| Formula | Space group | Method | Minimum first-shell distance around Ru [angstrom] | Maximum distance from Ru to its first-shell neighbors [angstrom] |
|---|---|---|---|---|
| Nb9Fe2Ru | C2/m | r²SCAN | 2.764 | 2.785 |